Simulation summary

compound & symmetry & method & formation energy referenced to the F-43m phases of NaSrAs and NaBaAs [meV atom⁻¹] \\
\hline
Na$_2$BaSrAs$_2$ & P-4m2 & SCAN+rVV10 & 5.075 \\